compound  symmetry  case  method  volume [Å³/atom]
ScInAl4N6  Cm  +1.5% biaxial strain in the (010) plane  DFT-PBEsol  12.0